Computed values

At the DFT-PBEsol level, L12 TaIr3 (r2SCAN structure) shows a ⟨vF⟩ of 7.60 ×10⁵ m/s.
At the DFT (r2SCAN) level, LuRu2Si2 in I4/mmm (r2SCAN structure) shows a ⟨vF⟩ of 5.89 ×10⁵ m/s.
At the DFT (r2SCAN) level, B13C2 in R-3m (r2SCAN structure) shows a ⟨vF⟩ of 3.96 ×10⁵ m/s.
According to r²SCAN+SOC, BaTl2 in P63/mmc (r2SCAN structure) has a ⟨vF⟩ of 4.80 ×10⁵ m/s.
At the LAK level, Ca5Ge3 in I4/mcm (r2SCAN structure) (remark: the structure isn't fully relaxed; its Fermi surface is small, so slight doping could change this greatly) shows a ⟨vF⟩ of 2.36 ×10⁵ m/s.
At the DFT (r2SCAN) level, Mg2Rh5GeB2 in P4/mbm (r2SCAN structure) shows a ⟨vF⟩ of 4.95 ×10⁵ m/s.
At the DFT (r2SCAN) level, C15 Al2Sc in Fd-3m (r2SCAN structure) shows a ⟨vF⟩ of 4.92 ×10⁵ m/s.
According to DFT (r2SCAN), KCu4S3 in P4/mmm (r2SCAN structure) has a ⟨vF⟩ of 2.89 ×10⁵ m/s.
According to DFT-PBEsol, NaLuPd6O8 in Pm-3 (r2SCAN structure) (remark: it has a gap, or nearly one, in some functional, so may be no metal) has a ⟨vF⟩ of 2.12 ×10⁵ m/s.
At the DFT (r2SCAN) level, LuRuB2 in Pnma (r2SCAN structure, axes b < a < c) shows a ⟨vF⟩ of 2.01 ×10⁵ m/s.
According to DFT-PBEsol, SrNb4O6 in P4/mmm (r2SCAN structure) has a ⟨vF⟩ of 4.98 ×10⁵ m/s.
According to DFT-PBEsol, Nb5Ge3B in P63/mcm (r2SCAN structure) has a ⟨vF⟩ of 3.80 ×10⁵ m/s.
At the DFT-PBEsol level, InMo6S8 in R-3 (r2SCAN structure) shows a ⟨vF⟩ of 2.32 ×10⁵ m/s.
At the r²SCAN+SOC level, SrIn4 in C2/m (r2SCAN structure, axes b < c < a) shows a ⟨vF⟩ of 7.53 ×10⁵ m/s.
At the DFT (r2SCAN) level, antiperovskite Y3AlC (r2SCAN structure) (remark: its Fermi surface is small, so slight doping could change this greatly) shows a ⟨vF⟩ of 2.65 ×10⁵ m/s.
At the LAK level, HfCo2Si2 in I4/mmm (r2SCAN structure) shows a ⟨vF⟩ of 5.40 ×10⁵ m/s.
At the LAK level, ZrCo3B2 in R-3m (r2SCAN structure) shows a ⟨vF⟩ of 3.77 ×10⁵ m/s.
According to DFT (r2SCAN), Li2CdGe in Fm-3m (r2SCAN structure) (remark: the lattice has imaginary phonons at 295 K in one or more functionals) has a ⟨vF⟩ of 9.99 ×10⁵ m/s.
According to hybrid DFT (HSE06), YNiB4 in I4/mmm (r2SCAN structure) has a ⟨vF⟩ of 4.38 ×10⁵ m/s.
According to hybrid DFT (HSE06), Heusler Cu2TiIn in Fm-3m (r2SCAN structure) has a ⟨vF⟩ of 6.25 ×10⁵ m/s.
At the DFT (r2SCAN) level, La4C5Cl2 in C2/m (r2SCAN structure, axes b < c < a) shows a ⟨vF⟩ of 4.57 ×10⁵ m/s.
At the hybrid DFT (HSE06) level, CaPdPb in P-62m (r2SCAN structure) shows a ⟨vF⟩ of 6.94 ×10⁵ m/s.
At the DFT-PBEsol level, NbVP in Pnma (r2SCAN structure, axes b < a < c) shows a ⟨vF⟩ of 3.75 ×10⁵ m/s.
At the hybrid DFT (HSE06) level, Sm-type lithium (r2SCAN structure) shows a ⟨vF⟩ of 9.89 ×10⁵ m/s.
According to DFT-PBEsol, LiB in P63/mmc (r2SCAN structure) (remark: the lattice has imaginary phonons at 295 K in one or more functionals) has a ⟨vF⟩ of 8.06 ×10⁵ m/s.
At the DFT (r2SCAN) level, Rh2Sb in Pnma (r2SCAN structure, axes b < a < c) shows a ⟨vF⟩ of 2.64 ×10⁵ m/s.
At the r²SCAN+SOC level, Sc2RuIn in P4/mmm (r2SCAN structure) shows a ⟨vF⟩ of 6.84 ×10⁵ m/s.
At the LAK level, L10 PdZn in P4/mmm (r2SCAN structure) shows a ⟨vF⟩ of 12.4 ×10⁵ m/s.
At the DFT-PBEsol level, Mg2Ru5B4 in Pbam (r2SCAN structure, axes c < a < b) shows a ⟨vF⟩ of 3.46 ×10⁵ m/s.
At the hybrid DFT (HSE06) level, NaAg2 in Fd-3m (r2SCAN structure) shows a ⟨vF⟩ of 11.6 ×10⁵ m/s.
At the r²SCAN+SOC level, Pd5AgP in P4/mmm (r2SCAN structure) shows a ⟨vF⟩ of 6.40 ×10⁵ m/s.
According to LAK, L11 PtCu in R-3m (r2SCAN structure) has a ⟨vF⟩ of 8.86 ×10⁵ m/s.